DFT results

Ti₂Ni in I4/mcm, no. 140; LDA (VWN); electronic DOS in a window of about ±0.2 eV centered on the Fermi energy 1.549 states/eV per atom
SrRuFeP₂ in I-4m2, no. 119; SCAN; electronic DOS in a window of about ±0.2 eV centered on the Fermi energy 0.423 states/eV per atom
Ag₇Cu in P4/mmm, no. 123, +2% biaxial strain in the (110) plane; HSE12s; electronic DOS in a window of about ±0.2 eV centered on the Fermi energy 0.236 states/eV per atom
Li₇Al in P-1, no. 2; MS-B86bl; electronic DOS in a window of about ±0.2 eV centered on the Fermi energy 0.363 states/eV per atom